Calculations on gaseous RhH2F (name: fluorodihydridorhodium) with binary-encounter-Bethe (BEB) theory on G0W0 levels//ωB97X-D3(BJ) (remark: not checked against measurements; a species has a lower, rearranged form) yield a total electron-impact ionization cross section at 100 eV of 8.31 Å², a total electron-impact ionization cross section at 200 eV of 7.04 Å², a total electron-impact ionization cross section at 500 eV of 4.40 Å² and a total electron-impact ionization cross section at 1000 eV of 2.73 Å². Calculations on gaseous HfCl4(OMe2) (name: tetrachloro(dimethyl ether)hafnium) with binary-encounter-Bethe (BEB) theory on G0W0 levels//ωB97X-D3(BJ) (remark: not checked against measurements) yield a total electron-impact ionization cross section at 100 eV of 24.4 Å², a total electron-impact ionization cross section at 200 eV of 19.2 Å², a total electron-impact ionization cross section at 500 eV of 11.1 Å² and a total electron-impact ionization cross section at 1000 eV of 6.71 Å². With binary-encounter-Bethe (BEB) theory on G0W0 levels//ωB97X-D3(BJ), we obtain for gaseous SiH2MeCl (name: chloro(methyl)silane) (remark: not checked against measurements) a total electron-impact ionization cross section at 100 eV of 10.0 Å², a total electron-impact ionization cross section at 200 eV of 7.62 Å², a total electron-impact ionization cross section at 500 eV of 4.32 Å² and a total electron-impact ionization cross section at 1000 eV of 2.58 Å². With binary-encounter-Bethe (BEB) theory on G0W0 levels//ωB97X-D3(BJ), we obtain for gaseous TeO2(OH) (name: hydroxodioxotellurium) (remark: not checked against measurements) a total electron-impact ionization cross section at 100 eV of 9.20 Å², a total electron-impact ionization cross section at 200 eV of 7.69 Å², a total electron-impact ionization cross section at 500 eV of 4.71 Å² and a total electron-impact ionization cross section at 1000 eV of 2.90 Å². With binary-encounter-Bethe (BEB) theory on G0W0 levels//ωB97X-D3(BJ), we obtain for gaseous c-C4H2F4 (name: 3,3,4,4-tetrafluorocyclobutene) (remark: not checked against measurements) a total electron-impact ionization cross section at 100 eV of 11.8 Å², a total electron-impact ionization cross section at 200 eV of 10.5 Å², a total electron-impact ionization cross section at 500 eV of 6.75 Å² and a total electron-impact ionization cross section at 1000 eV of 4.26 Å². Calculations on gaseous GeF4(py) (name: tetrafluoro(pyridine)germanium) with binary-encounter-Bethe (BEB) theory on G0W0 levels//ωB97X-D3(BJ) (remark: not checked against measurements) yield a total electron-impact ionization cross section at 100 eV of 19.1 Å², a total electron-impact ionization cross section at 200 eV of 16.4 Å², a total electron-impact ionization cross section at 500 eV of 10.3 Å² and a total electron-impact ionization cross section at 1000 eV of 6.38 Å². With binary-encounter-Bethe (BEB) theory on G0W0 levels//ωB97X-D3(BJ), we obtain for gaseous BCl3(SMe2) (name: trichloro(dimethyl sulfide)boron) (remark: not checked against measurements) a total electron-impact ionization cross section at 100 eV of 21.3 Å², a total electron-impact ionization cross section at 200 eV of 16.3 Å², a total electron-impact ionization cross section at 500 eV of 9.32 Å² and a total electron-impact ionization cross section at 1000 eV of 5.58 Å². Calculations on gaseous InCl2(OSiMe3) (name: dichloro(trimethylsiloxo)indium) with binary-encounter-Bethe (BEB) theory on G0W0 levels//ωB97X-D3(BJ) (remark: not checked against measurements) yield a total electron-impact ionization cross section at 100 eV of 24.0 Å², a total electron-impact ionization cross section at 200 eV of 19.2 Å², a total electron-impact ionization cross section at 500 eV of 11.3 Å² and a total electron-impact ionization cross section at 1000 eV of 6.90 Å².